First-principles data

Ge2SiC (Pm), neutral germanium-site vacancy (site 2 of 6), relative to the pure elements, supercell of 24 atoms | r2SCAN+D3(BJ)+SOC (remark: doubtful: it includes the strain energy of another functional's geometry) | formation energy: 0.94 eV
Ta2Te3, neutral tellurium-site vacancy (site 3 of 3) in a sheet, in the tantalum-rich limit, using a cell of 30 atoms | MS-PBEl (remark: doubtful: it includes the strain energy of another functional's geometry) | formation energy: 2.30 eV